A Sn substitutional on As in tetragonal Pt5GaAs (P4/mmm) (sublattice concentration 1/4) was studied in LDA (VWN), where its density of states within about 0.4 eV of the Fermi level equals 0.323 states/eV per atom. Within vdW-DF-cx, a neutral S self-interstitial in monoclinic Sc4PSe2S (P2/m) (supercell of 32 atoms) is found to have a density of states within about 0.4 eV of the Fermi level of 0.434 states/eV per atom.